With r²SCAN, we obtain for MnPtCuGa (No. 216) a states at Fermi level with spin-orbit coupling of 0.32 per eV per atom.